{"compound": "P42/nmc tetragonal Hf₀.₅Zr₀.₅O₂, Nd on 12.5% of cation sites, compensating O vacancies on 3.12% of O sites", "system": "stress-free, one quasi-random Hf14Zr14Nd4O62 cell", "method": "r2SCAN+rVV10", "remark": "this method missed its lab check; the tetragonal cell is distorted, and is tetragonal only on average", "mean static permittivity (at fixed strain)": 36.1, "lowest principal static permittivity (at fixed strain)": 25.4, "middle principal static permittivity (at fixed strain)": 37.5, "highest principal static permittivity (at fixed strain)": 45.6}
{"compound": "polar orthorhombic (Pca21) Hf0.25Zr0.75O2 with Ge on 6.25% of the cation sites", "system": "stress-free, one quasi-random Zr23Hf7Ge2O64 cell", "method": "r2SCAN+rVV10", "mean static permittivity (at fixed strain)": 25.7, "static permittivity along the long axis a (at fixed strain)": 20.1, "static permittivity along b (at fixed strain)": 28.3, "static permittivity along the polar axis c (at fixed strain)": 28.9}
{"compound": "Ruddlesden-Popper Sr4Ti3O10 with 2 Al for Ti and 1 O vacancy in 2 formula units", "system": "lowest arrangement found, stress-free, space group Amm2, the ideal Ruddlesden-Popper cell's axes a ≤ b, single domain at 0 K and fixed strain", "method": "DFT (LDA)", "remark": "the same calculation in r2SCAN+rVV10 missed its lab check; its symmetry isn't settled", "mean static permittivity": 38.3, "static permittivity along a": 45.5, "static permittivity along b": 45.5, "static permittivity along c": 24.0}
{"compound": "polar orthorhombic (Pca21) HfO2 with N on 1.56% of the anion sites and F on 1.56% of the anion sites", "system": "stress-free, Hf32O62NF cell", "method": "DFT-HSE06", "mean static permittivity (at fixed strain)": 20.6, "static permittivity along the long axis a (at fixed strain)": 18.4, "static permittivity along b (at fixed strain)": 22.0, "static permittivity along the polar axis c (at fixed strain)": 21.5}
{"compound": "monoclinic P21/c Hf₀.₅Zr₀.₅O₂ with 6.25% Y substitution on the cation sublattice and, on the O sublattice, 1.56% charge-compensating plus 3.12% uncompensated vacancies", "system": "stress-free, one quasi-random Hf15Zr15Y2O61 cell", "method": "DFT-HSE06", "remark": "not checked against measurements; only r2SCAN+rVV10 found the lowest electronic state", "mean static permittivity (at fixed strain)": 18.6, "mean optical permittivity": 4.74, "lowest principal static permittivity (at fixed strain)": 16.9, "middle principal static permittivity (at fixed strain)": 18.7, "highest principal static permittivity (at fixed strain)": 20.2}
{"compound": "polar o-phase of Hf₀.₂₅Zr₀.₇₅O₂ (Pca2₁)", "system": "stress-free, one quasi-random Zr24Hf8O64 cell", "method": "r2SCAN+rVV10", "mean static permittivity (at fixed strain)": 23.9, "static permittivity along the long axis a (at fixed strain)": 20.7, "static permittivity along b (at fixed strain)": 25.9, "static permittivity along the polar axis c (at fixed strain)": 25.2}
{"compound": "polar orthorhombic (Pca21) Hf0.5Zr0.5O2 with Ga on 6.25% of the cation sites and F on 3.12% of the anion sites", "system": "stress-free, one quasi-random Hf15Zr15Ga2O62F2 cell", "method": "r2SCAN+rVV10", "mean static permittivity (at fixed strain)": 22.9, "static permittivity along the long axis a (at fixed strain)": 20.1, "static permittivity along b (at fixed strain)": 24.2, "static permittivity along the polar axis c (at fixed strain)": 24.4}
{"compound": "polar orthorhombic (Pca21) HfO2 with Al on 12.5% of the cation sites and compensating vacancies on 3.12% of the O sites", "system": "stress-free, one quasi-random Hf28Al4O62 cell", "method": "DFT-r2SCAN", "remark": "a more distorted form of the stress-free polar phase is lower", "mean static permittivity (at fixed strain)": 24.0, "static permittivity along the long axis a (at fixed strain)": 19.0, "static permittivity along b (at fixed strain)": 24.3, "static permittivity along the polar axis c (at fixed strain)": 28.8}
{"compound": "Pca2₁ HfO₂ with 6.25% Mg on cation sites, compensated by vacancies on 3.12% of O sites", "system": "(001) film at 0% biaxial strain, one quasi-random Hf30Mg2O62 cell", "method": "DFT (LDA)", "remark": "not checked against measurements", "mean static permittivity (at fixed strain)": 21.1, "static permittivity normal to the film (at fixed strain)": 22.5, "mean optical permittivity": 5.00, "static permittivity along the long axis a (at fixed strain)": 18.6, "static permittivity along b (at fixed strain)": 22.2, "static permittivity along the polar axis c (at fixed strain)": 22.5}
{"compound": "tetragonal (P42/nmc) Hf0.5Zr0.5O2 with Ca on 6.25% of the cation sites and compensating vacancies on 3.12% of the O sites", "system": "clamped to the polar phase's (111) plane at -2% biaxial strain, in its own lowest orientation, one quasi-random Hf15Zr15Ca2O62 cell", "method": "DFT (LDA)", "remark": "the same calculation in r2SCAN+rVV10 missed its lab check; the tetragonal cell is distorted, and is tetragonal only on average", "mean static permittivity (at fixed strain)": 25.0, "static permittivity normal to the film (at fixed strain, with its fourfold axis at about 55° to the film's normal)": 29.2, "lowest principal static permittivity (at fixed strain)": 21.6, "middle principal static permittivity (at fixed strain)": 24.3, "highest principal static permittivity (at fixed strain)": 29.3}
{"compound": "tetragonal P42/nmc Hf₀.₅Zr₀.₅O₂ with Ti substituting 12.5% of the cations", "system": "clamped to the polar phase's (001) plane at +2% biaxial strain, in its own lowest orientation, one quasi-random Hf14Zr14Ti4O64 cell", "method": "DFT-r2SCAN", "remark": "the same calculation in r2SCAN+rVV10 missed its lab check; the tetragonal cell is distorted, and is tetragonal only on average", "mean static permittivity (at fixed strain)": 32.2, "static permittivity normal to the film (at fixed strain, with its fourfold axis in the film's plane)": 35.7, "lowest principal static permittivity (at fixed strain)": 18.6, "middle principal static permittivity (at fixed strain)": 32.8, "highest principal static permittivity (at fixed strain)": 45.1}
{"compound": "polar orthorhombic (Pca21) Hf0.5Zr0.5O2 with Mg on 6.25% of the cation sites and compensating vacancies on 3.12% of the O sites", "system": "(001) film at 0% biaxial strain, one quasi-random Hf15Zr15Mg2O62 cell", "method": "DFT-r2SCAN", "remark": "not checked against measurements", "mean static permittivity (at fixed strain)": 23.7, "static permittivity normal to the film (at fixed strain)": 26.4, "mean optical permittivity": 4.73, "static permittivity along the long axis a (at fixed strain)": 20.1, "static permittivity along b (at fixed strain)": 24.6, "static permittivity along the polar axis c (at fixed strain)": 26.4}
{"compound": "monoclinic P21/c Hf₀.₅Zr₀.₅O₂ with 3.12% cation-site Sr doping and 1.56% of O sites vacant for charge compensation", "system": "clamped to the polar phase's (001) plane at -3% biaxial strain, in its own lowest orientation, one quasi-random Zr16Hf15SrO63 cell", "method": "r2SCAN+rVV10", "remark": "not checked against measurements", "mean static permittivity (at fixed strain)": 17.6, "static permittivity normal to the film (at fixed strain, with its long axis along the film's normal and its twofold axis in the film's plane)": 15.5, "mean optical permittivity": 4.74, "lowest principal static permittivity (at fixed strain)": 15.1, "middle principal static permittivity (at fixed strain)": 18.4, "highest principal static permittivity (at fixed strain)": 19.3}
{"compound": "Hf₀.₅Zr₀.₅O₂ (Pca2₁) doped with Ti at 6.25% of the cation sublattice", "system": "stress-free, one quasi-random Hf15Zr15Ti2O64 cell", "method": "DFT-HSE06", "mean static permittivity (at fixed strain)": 25.0, "static permittivity along the long axis a (at fixed strain)": 21.3, "static permittivity along b (at fixed strain)": 26.8, "static permittivity along the polar axis c (at fixed strain)": 26.9}
{"compound": "m-phase (P21/c) HfO₂ containing 12.5 at.% Al on a cation basis and compensating V_O on 3.12% of the O sites, with Al successively filling adjacent cation planes parallel to (001) of the polar phase", "system": "stress-free, Hf28Al4O62 cell", "method": "DFT (LDA)", "mean static permittivity (at fixed strain)": 17.0, "lowest principal static permittivity (at fixed strain)": 14.5, "middle principal static permittivity (at fixed strain)": 17.0, "highest principal static permittivity (at fixed strain)": 19.5}
{"compound": "P42/nmc tetragonal Hf₀.₅Zr₀.₅O₂, Al on 6.25% of cation sites, compensating O vacancies on 1.56% of O sites", "system": "clamped to the polar phase's (111) plane at +2% biaxial strain, in its own lowest orientation, one quasi-random Hf15Zr15Al2O63 cell", "method": "DFT-r2SCAN", "remark": "the same calculation in r2SCAN+rVV10 missed its lab check; the tetragonal cell is distorted, and is tetragonal only on average", "mean static permittivity (at fixed strain)": 40.0, "static permittivity normal to the film (at fixed strain, with its fourfold axis at about 55° to the film's normal)": 35.8, "lowest principal static permittivity (at fixed strain)": 18.4, "middle principal static permittivity (at fixed strain)": 41.3, "highest principal static permittivity (at fixed strain)": 60.2}
{"compound": "(Ca, W) co-doped monoclinic Hf₀.₅Zr₀.₅O₂ (P21/c) with 6.25% Ca and 6.25% W on the cation sites", "system": "stress-free, one quasi-random Hf14Zr14Ca2W2O64 cell", "method": "DFT-HSE06", "mean static permittivity (at fixed strain)": 19.7, "lowest principal static permittivity (at fixed strain)": 16.2, "middle principal static permittivity (at fixed strain)": 20.7, "highest principal static permittivity (at fixed strain)": 22.3}
{"compound": "tetragonal (P42/nmc) HfO2 with Gd on 6.25% of the cation sites, Sc on 6.25% of the cation sites and compensating vacancies on 3.12% of the O sites", "system": "stress-free, one quasi-random Hf28Gd2Sc2O62 cell", "method": "DFT-HSE06", "remark": "the same calculation in r2SCAN+rVV10 missed its lab check; the tetragonal cell is distorted, and is tetragonal only on average", "mean static permittivity (at fixed strain)": 25.1, "lowest principal static permittivity (at fixed strain)": 21.3, "middle principal static permittivity (at fixed strain)": 25.5, "highest principal static permittivity (at fixed strain)": 28.6}
{"compound": "perovskite SrTiO3 with 1 Zr for Ti in 4 formula units", "system": "(001) film at +1% biaxial strain, space group P1, pseudocubic axes a ≤ b, single domain at 0 K and fixed strain", "method": "DFT-PBEsol", "remark": "the same calculation in r2SCAN+rVV10 missed its lab check; for one orientation of the dopants; the cell is polar, so this may be a frozen ferroelectric's response; omits the quantum motion that keeps real SrTiO3 non-polar", "mean static permittivity": 60.9, "static permittivity normal to the film": 51.8, "static permittivity along a": 64.1, "static permittivity along b": 66.8, "static permittivity along c": 51.8}
{"compound": "Hf₀.₅Zr₀.₅O₂ (Pca2₁) doped with Ge at 6.25% of the cation sublattice", "system": "(001) film at +1% biaxial strain, one quasi-random Hf15Zr15Ge2O64 cell", "method": "DFT (LDA)", "remark": "not checked against measurements", "mean static permittivity (at fixed strain)": 24.9, "static permittivity normal to the film (at fixed strain)": 26.3, "mean optical permittivity": 5.28, "static permittivity along the long axis a (at fixed strain)": 20.1, "static permittivity along b (at fixed strain)": 28.2, "static permittivity along the polar axis c (at fixed strain)": 26.3}
{"compound": "Pca2₁ ZrO₂ with 6.25% La on cation sites, compensated by vacancies on 1.56% of O sites", "system": "(111) film at -2% biaxial strain, one quasi-random Zr30La2O63 cell", "method": "DFT-r2SCAN", "remark": "not checked against measurements", "mean static permittivity (at fixed strain)": 26.7, "static permittivity normal to the film (at fixed strain)": 28.7, "mean optical permittivity": 4.98, "static permittivity along the long axis a (at fixed strain)": 22.2, "static permittivity along b (at fixed strain)": 27.0, "static permittivity along the polar axis c (at fixed strain)": 31.0}
{"compound": "TiO₂ in the rutile structure with Mg on 1 of the Ti sites and 1 O site left vacant in 8 formula units", "system": "lowest arrangement found, (101) film clamped to the lattice of IrO2, space group P1, the ideal rutile cell's axes, single domain at 0 K and fixed strain", "method": "DFT (LDA)", "remark": "the same calculation in r2SCAN+rVV10 missed its lab check; for one orientation of the dopants; the cell is polar, so this may be a frozen ferroelectric's response; undoped rutile TiO2 comes out much too soft", "mean static permittivity": 65.1, "static permittivity normal to the film": 71.2, "static permittivity along a": 62.3, "static permittivity along b": 54.8, "static permittivity along c": 78.2}
{"compound": "m-HfO₂ (space group P21/c) with substitutional Al at 6.25% and Ti at 3.12% of cation sites plus charge-compensating vacancies at 1.56% of O sites", "system": "stress-free, one quasi-random Hf29Al2TiO63 cell", "method": "DFT-PBEsol", "mean static permittivity (at fixed strain)": 18.7, "lowest principal static permittivity (at fixed strain)": 15.4, "middle principal static permittivity (at fixed strain)": 19.2, "highest principal static permittivity (at fixed strain)": 21.6}
{"compound": "P42/nmc tetragonal HfO₂, Bi on 12.5% of cation sites, compensating O vacancies on 3.12% of O sites", "system": "stress-free, one quasi-random Hf28Bi4O62 cell", "method": "DFT-r2SCAN", "remark": "the same calculation in r2SCAN+rVV10 missed its lab check; the tetragonal cell is distorted, and is tetragonal only on average", "mean static permittivity (at fixed strain)": 33.5, "lowest principal static permittivity (at fixed strain)": 23.7, "middle principal static permittivity (at fixed strain)": 32.7, "highest principal static permittivity (at fixed strain)": 44.0}